DFT results

Calculations on K3BrF2 (space group Immm) with r2SCAN+rVV10 yield a K 3p orbital occupancy per atom of 6.0, a band center ε_3p − E_VBM of occupied K states of -10.84 eV, a Br 4p orbital occupancy per atom of 5.8, a band center ε_4p − E_VBM of occupied Br states of -0.50 eV, a F 2p orbital occupancy per atom of 5.9 and a band center ε_2p − E_VBM of occupied F states of -1.21 eV.